1. hydroxylated α-cristobalite SiO2(101) (single silanols, 4.9 OH/nm²), band of the antisymmetric Hf-O stretch of OH bonded to Hf (one mode per cell) at the reacting site before the step Hf-O-H* + SiH3(NiPr2) → Hf-O-SiH3* + HNiPr2 (earlier: HfCl4 binds at O-H and loses Cl as HCl, then H2O replaces the grafted group's Cl with OH, releasing HCl (three times)), 1.6 nm² cell: PBEsol average length of the stretching bonds 2.038 Å
2. otherwise hydrogen-terminated Si(110) surface, band of the Si-H stretch of SiH bonded to three Si (one mode per cell) at the reacting site after the step SiH4(g) → SiH3* + H* (at two bonded surface atoms (bare Si and bare Si)), 1.3 nm² cell: rev-vdW-DF2 (remark: the product may have lower forms) average length of the stretching bonds 1.509 Å